Calculated properties

amorphous InGaZnO4 of low density (4.75 g/cm³), O atom (neighbours Ga at 1.94 Å (which has 4 O), Zn at 2.00 Å (4 O), In at 2.17 Å (5 O), In at 2.25 Å (5 O); 1.8 Å from the defect) at an O vacancy (charge +2; the missing O was bonded to 2 In and 1 Ga; nearest metals Ga at 1.7 Å, In at 2.5 Å, In at 2.7 Å, Zn at 3.1 Å and In at 3.4 Å), 1 eV broadening, energy scale calibrated to ZnO's measured peak by r2SCAN with a full core hole (remark: such values missed their lab check; a learned potential made the glass) -> onset of the O K-edge absorption (where the cross-section reaches 0.25 Mb) 532.10 eV, centroid of the O K-edge absorption (over 528 to 548 eV) 538.56 eV, peak energy of the O K-edge absorption (1st of 3 peaks) 533.9 eV, peak energy of the O K-edge absorption (2nd of 3 peaks) 537.8 eV, peak energy of the O K-edge absorption (3rd of 3 peaks) 546.6 eV